Calculated properties

Formula	Symmetry	Theory	Remark	Maximum zone-center phonon frequency (no LO-TO splitting) [cm⁻¹]
tetragonal TiBrCl	P4/nmm	PET-OMat-S (machine-learned potential)	without LO-TO splitting	221